Computed values

According to DFT-r2SCAN, HoFe4Ge2 (P42/mnm) (remark: 4f moments left out) has a net moment of 1.4 μB per atom. According to r²SCANh, Ba3Sc2WO9 (barium scandium tungsten oxide) (#164) has a net moment of 0.0 μB per atom. At the DFT-HSE06 level, Mg2OTe (Pmmn) shows a net moment of 0.0 μB per atom. According to DFT-r2SCAN, MgIn5O8 (magnesium indium oxide) (#216) has a net moment of 0.0 μB per atom. According to r²SCAN+rVV10, Sr2Ni (C2/m) (remark: the magnetic order is undecided) has a net moment of 0.0 μB per atom. At the DFT-r2SCAN level, Co8Pt3 (C2/m) shows a net moment of 1.5 μB per atom. According to DFT-r2SCAN, Sc3Pt4In (Pmma) has a net moment of 0.0 μB per atom. According to DFT-r2SCAN, Ca4Se3 (calcium selenide) (#166) has a net moment of 0.0 μB per atom. According to DFT-r2SCAN, intermetallic Zr2Pd2In (#127) has a net moment of 0.0 μB per atom. At the DFT-r2SCAN level, intermetallic PaPt3 (#194) shows a net moment of 0.0 μB per atom. According to r²SCAN+rVV10, chalcopyrite ZnGeSb2 (I-42d) has a net moment of 0.0 μB per atom. At the DFT-HSE06 level, Sr5Nb4O15 (strontium niobium oxide) (#165) shows a net moment of 0.0 μB per atom. At the r²SCANh level, Ba2WO5 (barium tungsten oxide) (#62) shows a net moment of 0.0 μB per atom. At the r²SCAN+rVV10 level, cubic SnO2 (#205) shows a net moment of 0.0 μB per atom. According to r²SCAN+U, Bi3WO7 (bismuth tungsten oxide) (#5) has a net moment of 0.0 μB per atom. According to DFT-HSE06, BaSr3O4 (Pm-3m) has a net moment of 0.0 μB per atom.